At the rMS-RPBEl level, Co substituting for Ni (site 2 of 2) in TiNi4Al5 [P4/mmm] (1 in 16) shows a density of states N(E) averaged over approximately EF ± 0.4 eV of 0.519 states/eV per atom.

According to DFT-LDA, a neutral Zr-on-Cr antisite in C15 ZrCr2 [Fd-3m] (24-atom cell) has a density of states N(E) averaged over approximately EF ± 0.4 eV of 0.932 states/eV per atom.

At the HSE06 hybrid DFT level, the B(C) defect (3-fold site) in monoclinic C3Cr2Y2 [C2/m] (1 in every 12 substituted) shows a density of states N(E) averaged over approximately EF ± 0.4 eV of 0.356 states/eV per atom.

According to optB88-vdW, the Sb(W) defect in bcc tungsten (1 in every 32 substituted) has a density of states N(E) averaged over approximately EF ± 0.4 eV of 0.505 states/eV per atom.

According to r2SCAN meta-GGA, the V(N)^{0} defect (site 2 of 6) in trigonal HfN6Ti4Zr [P3m1] (periodic cell with 48 atoms) has a density of states N(E) averaged over approximately EF ± 0.4 eV of 0.400 states/eV per atom.

At the DFT-LDA level, P substituting for S (site 3 of 6) in TiSn3S6Te2 [P3m1] (1 in 24) shows a density of states N(E) averaged over approximately EF ± 0.4 eV of 0.295 states/eV per atom.

At the DFT (PBEsol) level, the H(i)^{0} defect in triclinic AlIn3Sb4 [P-1] (periodic cell with 32 atoms) shows a density of states N(E) averaged over approximately EF ± 0.4 eV of 0.520 states/eV per atom.

At the r2SCAN meta-GGA level, Heusler FeCo2Ge [Fm-3m] (remark: doubtful: the average over energy may be far from the value at the Fermi level itself, and can even change the other way) shows a density of states N(E) averaged over approximately EF ± 0.4 eV of 0.270 states/eV per atom and a spin polarization near the Fermi level of 10.48 %.

According to HSE06 hybrid DFT, In substituting for Mo in MoP2 [Cmc21] (8.33% In) has a density of states N(E) averaged over approximately EF ± 0.4 eV of 0.151 states/eV per atom.

According to optB88-vdW, the Hf(Zr) defect (site 5 of 7) in monoclinic C4N4TaZr7 [Pm] (14.3% Hf substitution) has a density of states N(E) averaged over approximately EF ± 0.4 eV of 0.312 states/eV per atom.

At the DFT (PBEsol) level, the Ni(Pd)^{0} defect in tetragonal IrNi2PdSi2 [P4mm] (periodic cell with 24 atoms) shows a density of states N(E) averaged over approximately EF ± 0.4 eV of 0.401 states/eV per atom.

According to HSE06 hybrid DFT, the Y(Mg)^{0} defect in rhombohedral AuMgY4Zn2 [R-3m] (periodic cell with 32 atoms) has a density of states N(E) averaged over approximately EF ± 0.4 eV of 0.595 states/eV per atom.

According to r2SCAN meta-GGA, the V(Co)^{0} defect (next to 10 Co and 2 Ti) in tetragonal Co8Ti [I4/mmm] (periodic cell with 27 atoms) (remark: doubtful) has a density of states N(E) averaged over approximately EF ± 0.4 eV of 0.729 states/eV per atom, a spin polarization near the Fermi level of -62.97 %, a net μ_spin per cell of 35.58 Bohr magnetons and a largest local spin magnetic moment μ_spin of 1.831 Bohr magnetons.

At the r2SCAN meta-GGA level, La2Cu3GaGe4 [P-4m2] shows a density of states N(E) averaged over approximately EF ± 0.4 eV of 0.250 states/eV per atom.

According to HSE12s, the Li(Ni) defect in CuAl2-type NiTa2 [I4/mcm] (25% Li substitution) has a density of states N(E) averaged over approximately EF ± 0.4 eV of 0.762 states/eV per atom.

At the DFT (PBEsol) level, the V(W)^{0} defect (site 2 of 3) in trigonal Al2C4Ti3W3 [P3m1] (periodic cell with 48 atoms) shows a density of states N(E) averaged over approximately EF ± 0.4 eV of 0.408 states/eV per atom.

According to HSE06 hybrid DFT, rhombohedral Ge2Te16Ti9 [R3m] (far configuration) has a density of states N(E) averaged over approximately EF ± 0.4 eV of 0.354 states/eV per atom.

According to vdW-DF2, monoclinic CaCu2Ge6Pd4Sr3 [Cm] has a density of states N(E) averaged over approximately EF ± 0.4 eV of 0.534 states/eV per atom.

According to TPSS, a neutral Al-on-Mo antisite (next to 12 Al) in Mo2RuAl5 [P4/mmm] (32-atom cell) has a density of states N(E) averaged over approximately EF ± 0.4 eV of 0.659 states/eV per atom.

At the SOGGA level, rhombohedral B6C3LaPu2 [R-3m] (remark: not the ground state) shows a density of states N(E) averaged over approximately EF ± 0.4 eV of 0.940 states/eV per atom, a spin polarization near the Fermi level of 70.33 %, a largest local spin magnetic moment μ_spin of 4.577 Bohr magnetons and an energy relative to the composition-weighted average of PuB2C and LaB2C in their R-3m forms of -4.268 meV atom⁻¹.

At the DFT (PBEsol) level, the Ca(Sn) defect in hexagonal SnTi2 [P6_3/mmc] (1 in every 12 substituted) (remark: doubtful: the average over energy may be far from the value at the Fermi level itself, and can even change the other way) shows a density of states N(E) averaged over approximately EF ± 0.4 eV of 1.007 states/eV per atom.

At the DFT (PBEsol) level, monoclinic Co2Ir4MoTa [Pm] shows a density of states N(E) averaged over approximately EF ± 0.4 eV of 0.677 states/eV per atom and an energy relative to the composition-weighted average of TaIr2Co and MoIr2Co in their Ama2 forms of -5.142 meV atom⁻¹.

According to N12, a neutral Ce vacancy in CeCo3B2 [P6/mmm] (36-atom cell) has a density of states N(E) averaged over approximately EF ± 0.4 eV of 1.000 states/eV per atom.

According to HSE06 hybrid DFT, cubic NiPtV6 [Pm-3] has a density of states N(E) averaged over approximately EF ± 0.4 eV of 0.835 states/eV per atom.

At the HSE06 hybrid DFT level, tetragonal CoGaMo [I4mm] shows a density of states N(E) averaged over approximately EF ± 0.4 eV of 0.468 states/eV per atom, a spin polarization near the Fermi level of -47.09 % and a largest local spin magnetic moment μ_spin of 1.611 Bohr magnetons.

At the DFT (PBEsol) level, the Ir(Pt) defect (site 2 of 4) in trigonal CaPt8Y3 [P3m1] (1 in every 24 substituted) shows a density of states N(E) averaged over approximately EF ± 0.4 eV of 0.636 states/eV per atom.

According to DFT (PBEsol), the C(i)^{0} defect in orthorhombic C3Hf4O [Cmmm] (periodic cell with 32 atoms) has a density of states N(E) averaged over approximately EF ± 0.4 eV of 0.220 states/eV per atom.

According to r2SCAN+SOC, the Au(Pt) defect in MgCu2-type Pt2Yb (1 in every 16 substituted) (remark: doubtful) has a density of states N(E) averaged over approximately EF ± 0.4 eV of 3.573 states/eV per atom.

According to DFT-LDA, monoclinic Ni2SnY2 [P2/m] has a density of states N(E) averaged over approximately EF ± 0.4 eV of 0.699 states/eV per atom.

According to vdW-DF-cx, trigonal Ca3Ga3Ge2Pd [P31m] has a density of states N(E) averaged over approximately EF ± 0.4 eV of 0.335 states/eV per atom.

According to DFT (PBEsol), tetragonal Ir2Nb [I4_1/amd] has a density of states N(E) averaged over approximately EF ± 0.4 eV of 0.611 states/eV per atom.

According to HSE06 hybrid DFT, the Bi(Ti) defect (next to 3 C and 1 N) in monoclinic C3N2Ti8 [C2/m] (1 in every 16 substituted) has a density of states N(E) averaged over approximately EF ± 0.4 eV of 0.385 states/eV per atom.